Q: What does ωB97X-D3(BJ) give for the gas-phase ligand-exchange reaction InHF2 + SiH4 → InH2F + SiH3F?
A: The r(In–H) for the bond formed in the first product is 1.70 Å, the In–H Mayer bond order in the first product (new bond) is 0.95, the first product's Hirshfeld charge on indium is 0.63 e, the d(Si–F) of the new bond in the second product is 1.61 Å, the Si–F Mayer bond order in the second product (new bond) is 1.06 and the partial atomic charge of silicon in the second product (Hirshfeld method) is 0.43 e.